Simulation summary

Task: estimate the HSE result for O on N's site next to a vacancy of Ga in wurtzite GaN (space group P63mc) (charge -1, spin 1/2, about C1 symmetry, nucleus: Ga with 4 N at 1.92 to 1.95 Å, 1.92 Å from the atom with the most spin).
Answer: quadrupole coupling eQVzz/h of ⁶⁹Ga 11.1 MHz, field-gradient asymmetry η 0.47, net spin on the atom (in its Voronoi cell) -0.004 electrons, net s spin on the atom (in its PAW sphere) -0.006 electrons, net p spin on the atom (in its PAW sphere) -0.011 electrons and net d spin on the atom (in its PAW sphere) 0.009 electrons

Q: What does PBEsol on HSE06 geometries give for a N-on-O substitution adjacent to a F-on-O substitution in monoclinic Ga2O3 (charge +1, spin 1/2, on the O site with 3 Ga at a mean 1.91 Å and the O site with 3 Ga at a mean 1.87 Å, about C1 symmetry, nucleus: Ga with 3 O at 1.83 to 1.86 Å and 1 N at 1.89 Å, 1.89 Å from the atom with the most spin)?
A: The quadrupole coupling eQVzz/h of ⁶⁹Ga is 14.7 MHz and the net spin on the atom (in its Voronoi cell) is 0.001 electrons.